Simulation summary

Calculations on one carbon atom captured by a single vacancy in Hf in P6<sub>3</sub>/mmc, no. 194 (C coordinated by 6 Hf, vacancy formation energy included, C from CH<sub>4</sub> releasing H<sub>2</sub>) with PBEsol on rescaled r2SCAN geometries (remark: not checked against measurements; a site further from the vacancy may bind it more) yield a solution energy E<sub>sol</sub> excluding zero-point energy of 1.91 eV and a solution energy including r2SCAN zero-point energy of 1.36 eV.